Calculated properties

With the Boltzmann equation for a metal (r²SCAN, scaled by Ziman's formula, with PBEsol's spin-orbit correction), we obtain for intermetallic Ba₂PtIn₃ in Cm a ρph(77 K) from Ziman's formula (r2SCAN, with any SOC correction) of 12.94 μΩ cm.

Calculations on Sr3Ge2Sb4 in P21/c with DD-r²SCANH with spin-orbit coupling yield a calculated E_gap of 0.95 eV.

With r²SCAN+rVV10, we obtain for Cu2CdSiTe2S2 in Fmm2 a phonon thermal conductivity κph in the direction where it is highest, from the Boltzmann equation with r2SCAN at 300 K of 2.61 W/(m·K).

Calculations on Nb₂GaC MAX phase in P6₃/mmc with r2SCAN yield an average volume per atom of 14.4 Å³/atom.